Simulation summary

harmonic phonons (r²SCAN+U, with PBEsol+U's Born charges) run on Cs₂NiO₂ (I4/mmm) finished: lowest optical phonon at Γ (negative if imaginary) by r2SCAN+U = 47 cm⁻¹, highest phonon at Γ without the LO shift by r2SCAN+U = 831 cm⁻¹, lowest phonon among the waves that double the cell (negative if imaginary) by r2SCAN+U = 29 cm⁻¹, most imaginary phonon (negative, or 0 if there is none) by r2SCAN+U = 0 cm⁻¹, top of the phonon spectrum by r2SCAN+U = 879 cm⁻¹, mean phonon frequency by r2SCAN+U = 194 cm⁻¹
harmonic phonons (r²SCAN+U, with PBEsol+U's Born charges) run on Ni₂O₈SrV₂ (I4₁cd) finished: lowest optical phonon at Γ (negative if imaginary) by r2SCAN+U = 53 cm⁻¹, highest phonon at Γ without the LO shift by r2SCAN+U = 934 cm⁻¹, lowest phonon among the waves that double the cell (negative if imaginary) by r2SCAN+U = 49 cm⁻¹, most imaginary phonon (negative, or 0 if there is none) by r2SCAN+U = 0 cm⁻¹, top of the phonon spectrum by r2SCAN+U = 934 cm⁻¹, mean phonon frequency by r2SCAN+U = 378 cm⁻¹
harmonic phonons (r²SCAN+U, with PBEsol+U's Born charges) run on distrontium cuprate (Immm), element: Sr finished: lowest optical phonon at Γ (negative if imaginary) by r2SCAN+U = 119 cm⁻¹, highest phonon at Γ without the LO shift by r2SCAN+U = 535 cm⁻¹, lowest phonon among the waves that double the cell (negative if imaginary) by r2SCAN+U = 66 cm⁻¹, most imaginary phonon (negative, or 0 if there is none) by r2SCAN+U = 0 cm⁻¹, top of the phonon spectrum by r2SCAN+U = 579 cm⁻¹, mean phonon frequency by r2SCAN+U = 264 cm⁻¹
harmonic phonons (r²SCAN+U, with PBEsol+U's Born charges) run on Mg₂O₈V₃ (P6₃mc) finished: lowest optical phonon at Γ (negative if imaginary) by r2SCAN+U = -536 cm⁻¹, highest phonon at Γ without the LO shift by r2SCAN+U = 748 cm⁻¹, lowest phonon among the waves that double the cell (negative if imaginary) by r2SCAN+U = -534 cm⁻¹, most imaginary phonon (negative, or 0 if there is none) by r2SCAN+U = -536 cm⁻¹, top of the phonon spectrum by r2SCAN+U = 752 cm⁻¹